Calculated properties

monoclinic La2NaS10Ta3Zr2 (space group Cm, no. 8) by hybrid DFT (HSE06) => computed direct gap Eg^dir 0.85 eV
orthorhombic Ac2S3 (space group Pnma, no. 62) by hybrid DFT (HSE06) => computed direct gap Eg^dir 2.12 eV, computed Eg (with SOC) 2.04 eV, volumetric mass density 6.62 g/cm3, E_hull (compound itself excluded from the hull) -70 meV per atom [observed: Ac2S3 (bcc, I-43d): density 6.75 g/cm³]